compound & space group & theory & remark & result & experiment \\
\hline
Au6InSn & P4/mmm, No. 123 & GGA-PBEsol & - & mass density 16.14 g/cm³; avg. NN distance rNN 2.939 Å; average distance d_avg from Au to the 12 nearest atoms 2.953 Å & - \\
Al2InGaTe4 & I222, No. 23 & GGA-PBEsol & - & mass density 5.671 g/cm³; avg. NN distance rNN 2.813 Å; lattice parameter a 6.607 Å; b 8.142 Å; c-axis lattice parameter 8.153 Å; average distance d_avg from In to the 4 nearest atoms 3.360 Å & - \\
Ta2Nb2CN3 & Cmm2, No. 35 & GGA-PBE & - & mass density 11.28 g/cm³; avg. NN distance rNN 2.230 Å; lattice parameter a 5.760 Å; b 5.957 Å; c-axis lattice parameter 5.165 Å; average distance d_avg from N to the 6 nearest atoms 2.246 Å & - \\
ordered Sn0.5Ge2.5N4 & Pm, No. 6 & GGA-PBEsol & doubtful & mass density 5.411 g/cm³ & - \\
MgSnCdZnO4 & Pmmm, No. 47 & GGA-PBEsol & - & mass density 6.468 g/cm³; avg. NN distance rNN 2.307 Å; lattice parameter a 4.614 Å; b 4.623 Å; c-axis lattice parameter 4.632 Å; average distance d_avg from Mg to the 6 nearest atoms 2.311 Å & - \\
ordered ZnSe0.5S0.5 & P2, No. 3 & GGA-PBEsol & - & mass density 5.370 g/cm³; avg. NN distance rNN 2.378 Å; lattice parameter a 6.654 Å; b 3.841 Å; c-axis lattice parameter 8.776 Å; β angle of the conventional unit cell 90.01 deg & - \\
InGaScAlO6 & Cm, No. 8 & GGA-PBE & - & mass density 4.791 g/cm³; avg. NN distance rNN 1.882 Å; lattice parameter a 12.99 Å; b 3.200 Å; c-axis lattice parameter 6.007 Å; β angle of the conventional unit cell 101.9 deg & - \\
ZrSnGeSi3N8 & R3m & GGA-PBEsol & - & mass density 5.528 g/cm³; avg. NN distance rNN 1.910 Å; lattice parameter a 5.826 Å; c-axis lattice parameter 14.68 Å; average distance d_avg from Sn to the 4 nearest atoms 2.034 Å; average distance d_avg from Zr to the 4 nearest atoms 2.118 Å & - \\
ordered K0.75Na0.25 & Fm-3m, No. 225 & GGA-PBE & - & mass density 0.929 g/cm³; avg. NN distance rNN 4.335 Å; lattice parameter a 10.01 Å; average distance d_avg from Na to the 8 nearest atoms 4.335 Å; average distance d_avg from K to the 8 nearest atoms 4.335 Å & - \\
RbK3Se2Br12 & P-4m2, No. 115 & GGA-PBE & - & mass density 3.545 g/cm³; avg. NN distance rNN 2.864 Å; lattice parameter a 7.596 Å; c-axis lattice parameter 10.71 Å; average distance d_avg from K to the 12 nearest atoms 3.790 Å; average distance d_avg from Rb to the 12 nearest atoms 3.813 Å & - \\
Zn2HfO4 & Fd-3m, No. 227 & GGA-PBEsol & - & mass density 7.666 g/cm³; avg. NN distance rNN 2.003 Å; lattice parameter a 8.648 Å; average distance d_avg from Hf to the 4 nearest atoms 1.958 Å & - \\
ordered Al0.5Ga0.5F3 & P4/mmm, No. 123 & GGA-PBEsol & - & mass density 3.375 g/cm³; avg. NN distance rNN 1.832 Å; average distance d_avg from Al to the 6 nearest atoms 1.829 Å; average distance d_avg from Ga to the 6 nearest atoms 1.899 Å & - \\
Ta2VCo6Ni3 & R3m, No. 160 & r²SCAN & doubtful & mass density 11.26 g/cm³; avg. NN distance rNN 2.459 Å; lattice parameter a 5.091 Å; c-axis lattice parameter 18.57 Å; average distance d_avg from V to the 12 nearest atoms 2.540 Å; average distance d_avg from Ta to the 12 nearest atoms 2.562 Å & - \\
HfTiSi2Ge2 & P2, No. 3 & r²SCAN & - & mass density 7.452 g/cm³; avg. NN distance rNN 2.597 Å; lattice parameter a 6.166 Å; b 5.011 Å; c-axis lattice parameter 6.171 Å; β angle of the conventional unit cell 91.40 deg & - \\
HfGeSi2O8 & P2_1, No. 4 & GGA-PBEsol & - & mass density 3.340 g/cm³; avg. NN distance rNN 1.676 Å; lattice parameter a 7.470 Å; b 7.666 Å; c-axis lattice parameter 7.559 Å; β angle of the conventional unit cell 90.22 deg & - \\
ZnNi2O4 spinel & - & GGA-PBEsol & - & mass density 6.035 g/cm³; avg. NN distance rNN 1.939 Å; lattice parameter a 8.159 Å; average distance d_avg from Zn to the 4 nearest atoms 1.958 Å & - \\
WHf2ReSe8 & Pmm2, No. 25 & PBE+D3(BJ) & - & mass density 8.768 g/cm³; avg. NN distance rNN 2.563 Å; lattice parameter a 3.404 Å; b 12.63 Å; c-axis lattice parameter 5.986 Å; average distance d_avg from Hf to the 6 nearest atoms 2.647 Å & - \\
Ag2PtH4 & I4/mmm & GGA-PBEsol & - & mass density 9.408 g/cm³; avg. NN distance rNN 1.852 Å; lattice parameter a 5.095 Å; c-axis lattice parameter 5.642 Å; average distance d_avg from Ag to the 8 nearest atoms 2.291 Å & - \\
Al6As2PSb3 & Cm & GGA-PBE & - & mass density 3.736 g/cm³; avg. NN distance rNN 2.500 Å; lattice parameter a 7.269 Å; b 12.59 Å; c-axis lattice parameter 7.290 Å; β angle of the conventional unit cell 109.4 deg & - \\
MgHg3SO3 & P3m1, No. 156 & GGA-PBEsol & - & mass density 7.989 g/cm³; avg. NN distance rNN 2.196 Å; lattice parameter a 3.785 Å; c-axis lattice parameter 11.83 Å; mean O NN distance 2.148 Å; mean S NN distance 2.384 Å & - \\
Ti2FeCo & P4/mmm & GGA-PBE & - & mass density 6.672 g/cm³; avg. NN distance rNN 2.572 Å; average distance d_avg from Fe to the 8 nearest atoms 2.572 Å; average distance d_avg from Co to the 8 nearest atoms 2.572 Å & - \\
K2AlInTe4 & I-42m, No. 121 & GGA-PBEsol & - & mass density 4.688 g/cm³; avg. NN distance rNN 2.905 Å; lattice parameter a 8.534 Å; c-axis lattice parameter 7.105 Å; average distance d_avg from In to the 4 nearest atoms 2.814 Å; average distance d_avg from Al to the 4 nearest atoms 2.664 Å & - \\
Cs2SnPbCl6 & P4/mmm & GGA-PBEsol & - & mass density 3.876 g/cm³; avg. NN distance rNN 2.997 Å; average distance d_avg from Pb to the 6 nearest atoms 2.803 Å; average distance d_avg from Sn to the 6 nearest atoms 2.761 Å & - \\
Cs2TlGaCl3F3 & R3m, No. 160 & GGA-PBE & - & mass density 4.400 g/cm³; avg. NN distance rNN 2.610 Å; lattice parameter a 7.182 Å; c-axis lattice parameter 17.82 Å; average distance d_avg from Tl to the 3 nearest atoms 2.265 Å; average distance d_avg from Ga to the 3 nearest atoms 2.454 Å & - \\
Ge5C3 & P-43m, No. 215 & GGA-PBE & - & mass density 5.598 g/cm³; avg. NN distance rNN 2.104 Å; lattice parameter a 4.910 Å; average distance d_avg from C to the 4 nearest atoms 2.078 Å; average distance d_avg from Ge to the 4 nearest atoms 2.162 Å & - \\
Ge4Bi3SbSe10 & Pm, No. 6 & GGA-PBEsol & - & mass density 6.370 g/cm³; avg. NN distance rNN 2.649 Å; lattice parameter a 9.017 Å; b 5.711 Å; c-axis lattice parameter 9.265 Å; β angle of the conventional unit cell 91.99 deg & - \\
Si8Ge6SnC & Cm, No. 8 & GGA-PBEsol & - & mass density 4.032 g/cm³; avg. NN distance rNN 2.275 Å; lattice parameter a 12.67 Å; b 7.718 Å; c-axis lattice parameter 9.142 Å; β angle of the conventional unit cell 133.2 deg & - \\
Ti2HfVGe4Si4 & C222, No. 21 & GGA-PBEsol & - & mass density 6.819 g/cm³; avg. NN distance rNN 2.551 Å; lattice parameter a 8.376 Å; b 8.671 Å; c-axis lattice parameter 4.882 Å; average distance d_avg from V to the 10 nearest atoms 2.665 Å & - \\
ordered Si0.5Ge0.5O2 & I4_1md, No. 109 & LDA & - & mass density 5.394 g/cm³; avg. NN distance rNN 1.782 Å; lattice parameter a 6.044 Å; c-axis lattice parameter 5.552 Å; average distance d_avg from Si to the 6 nearest atoms 1.793 Å; average distance d_avg from Ge to the 6 nearest atoms 1.864 Å & - \\
Rb2ZrF6 & P-3m1 & GGA-PBEsol & - & mass density 4.056 g/cm³; avg. NN distance rNN 2.203 Å; lattice parameter a 6.101 Å; c-axis lattice parameter 4.778 Å; average distance d_avg from Rb to the 12 nearest atoms 3.046 Å & a = 6.16, c = 4.82 Å (X-ray diffraction) \\
Ba2Sr3CdO6 & Pmm2 & GGA-PBEsol & - & mass density 5.919 g/cm³; avg. NN distance rNN 2.507 Å; lattice parameter a 3.647 Å; b 5.231 Å; c-axis lattice parameter 10.97 Å; average distance d_avg from Sr to the 6 nearest atoms 2.578 Å & - \\
Zn6Te5Se & P-4m2, No. 115 & GGA-PBEsol & - & mass density 5.699 g/cm³; avg. NN distance rNN 2.587 Å; lattice parameter a 4.247 Å; c-axis lattice parameter 17.92 Å; average distance d_avg from Te to the 4 nearest atoms 2.617 Å & - \\